DFT results

Q: What does r²SCAN give for rhombohedral Na₂BiCuCl₆ in R3?
A: The electronic permittivity is 3.41.

Q: What does r²SCAN give for Ca2HgF6 in P-3m1?
A: The electronic permittivity is 2.54.

Task: estimate the r²SCAN result for orthorhombic lanthanum scandate in Imma.
Answer: electronic permittivity 4.67, lowest optical vibration at Γ 79 cm⁻¹, highest vibration at Γ, with the longitudinal shift 694 cm⁻¹ and mean frequency of the polar vibrations 107 cm⁻¹

Q: What does HSE give for magnesium aluminum oxide spinel?
A: The electronic permittivity is 2.87, the lowest optical vibration at Γ is 267 cm⁻¹ and the highest vibration at Γ, with the longitudinal shift is 859 cm⁻¹.
Measurements on MgAl2O4 (Fd-3m) find an electronic permittivity of 3 (from n squared).

Q: What does r²SCAN give for orthorhombic K₂AuSb in Cmcm?
A: The electronic permittivity is 6.99.

Q: What does HSE give for rhombohedral CaThAs₂ in R3̄m?
A: The electronic permittivity is 11.48, the lowest optical vibration at Γ is 106 cm⁻¹ and the highest vibration at Γ, with the longitudinal shift is 246 cm⁻¹.

Q: What does r²SCAN give for rhombohedral LiSnP in R3̄m?
A: The electronic permittivity is 10.55, the lowest optical vibration is 38 cm⁻¹, the highest vibration at Γ, with the longitudinal shift is 330 cm⁻¹ and the frequency of Li in step with its own copies is 182 cm⁻¹.

Q: What does r²SCAN give for orthorhombic germanium(IV) sulfide in Fdd2?
A: The electronic permittivity is 4.84.

Q: What does r²SCAN give for BeCN2 in Pc?
A: The electronic permittivity is 4.26, the lowest optical vibration at Γ is 200 cm⁻¹, the highest vibration at Γ, with the longitudinal shift is 1687 cm⁻¹ and the mean frequency of the polar vibrations is 820 cm⁻¹.

Q: What does GGA-PBEsol give for orthorhombic RbCdScTe₃ in Cmcm?
A: The electronic permittivity is 8.48, the lowest optical vibration at Γ is 34 cm⁻¹, the highest vibration at Γ, with the longitudinal shift is 227 cm⁻¹, the largest principal Born charge of Sc is 5.29 e and the largest principal refractive index is 3.15.

Q: What does HSE give for orthorhombic KNbWO₆ in Ima2?
A: The electronic permittivity is 3.90, the lowest optical vibration at Γ is -37 cm⁻¹, the highest vibration at Γ, with the longitudinal shift is 1001 cm⁻¹, the largest principal Born charge of Nb is 10.89 e and the largest principal refractive index is 2.04.

Task: estimate the r²SCAN result for trigonal calcium magnesium nitride in P3̄m1.
Answer: electronic permittivity 5.16, lowest optical vibration at Γ 188 cm⁻¹, highest vibration at Γ, with the longitudinal shift 657 cm⁻¹, lowest polar vibration 188 cm⁻¹ and static birefringence 0.97